HfSnO4, sheet by revPBE → E_vac − E_VBM 8.08 eV
Zn₄AlVO₈ (P2/m) by PBE → lattice parameter a 5.243 Å, b 2.985 Å, unit-cell edge length c 9.434 Å, mass density 5.270 g/cm3, avg. NN distance rNN 1.908 Å, conventional unit cell angle β 94.24 degrees
KGeI₃ (Pm3̄m) by PBEsol (remark: without LO-TO splitting) → highest optical phonon frequency at Γ 79 cm^-1
Sr2HfTiO6 (P4/mmm), at 5 GPa by PBE → average volume per atom 12.9 Å³/atom